Calculated properties

r2SCAN+rVV10 gives B2 CoGa [Pm-3m] (-0.75% biaxial strain in the (111) plane) a density of states N(E) averaged over approximately EF ± 0.2 eV of 0.601 states/eV per atom, a Fermi-surface average of vF of 2.689 10⁵ m/s, a ΔE vs. the undeformed cell of 1.658 meV atom⁻¹ and an avg. in-plane stress (+ = tension) of -3.221 GPa.
DFT (PBEsol) gives Pb2Ge3C [Cm] (on the lattice of Sn2Ge3C) a density of states N(E) averaged over approximately EF ± 0.2 eV of 0.114 states/eV per atom.